First-principles data

| Crystal | Symmetry | System | Method | Remark | Result |
|---|---|---|---|---|---|
| monoclinic HfO2 | P21/c, #14 | lanthanum-carbon pair (La(Hf)–C(O)), on O bonded to 3 Hf at 2.08 Å on average, magnetization 1 μB per cell at charge +2 and 2 μB per cell at charge +1, not the lowest-energy form at charge +2 | r²SCAN | it has rearranged away from the named sites; one charge is never the lowest (negative U); the host also self-traps holes; such barriers missed their lab check, and real ones can be far lower | ΔEb for h⁺ capture (Marcus), initial charge state +1 0.01 eV |
| 4H-SiC | - | phosphorus-phosphorus pair (P(Si)–P(C)), hk configuration, C(h) and Si(k) sites, total magnetic moment 1 μ_B for q = +1 and 0 μ_B for q = 0 | HSE | one charge is never the lowest (negative U); such barriers missed their lab check, and real ones can be far lower | Marcus electron-capture barrier, q = +1 0.00 eV; ΔEb for h⁺ capture (Marcus), initial charge state 0 1.07 eV |